crystal	system	functional	remark	log10 of the surface reaction rate constant relative to the adsorbed state, k in s⁻¹, T = 250 °C
amorphous SiO2 with 4.1 OH per nm²	reaction [C2H3O2]* + Ru(acac)2(CO)2 → [C2H3O2]Ru(acac)2(CO)* + CO (Ru(acac)2(CO)2 = bis(acetylacetonato)dicarbonylruthenium) at a full inhibitor layer of acetic acid (bound by AcOH + OH* → C2H3O2* + H2O; 3.4 per nm²), less one molecule per cell,, 1.45 nm² cell, gas at 10 Pa	transition-state theory on rev-vdW-DF2//r²SCAN+rVV10	not checked against measurements; an unconfirmed saddle; one patch of a glass that a learned potential made; the slab has a lower form; with estimated vibrations	-13.5